With r2SCAN+rVV10, we obtain for a neutral nitrogen monovacancy in Hf3N4 (Fd-3m, cubic) (28-atom supercell, N-rich conditions) (remark: doubtful: it includes the strain energy of another functional's geometry) a defect formation enthalpy ΔH_f of 4.56 eV.
With SevenNet-l3i5 (machine-learned potential), we obtain for ErTaO4 (I-4m2, tetragonal) a heat of formation of -3.23 eV per atom.
With DFT-PBE, we obtain for a palladium substitutional on copper in RbCuHfN2 (P-4m2, tetragonal) (1/6 substitution) a computed E_gap (HOMO-LUMO) of 0.000 eV.
Calculations on the Ti2HfCN2(010) surface (Imm2, orthorhombic) (t_film = 4.3 Å) with DFT-PBEsol yield a density of states within about 0.2 eV of the Fermi energy of 0.464 states/eV per atom.